r2SCAN+rVV10 predicts that YSiI (P-3m1) has an exfoliation energy normalised by in-plane area of 14.8 meV/Å².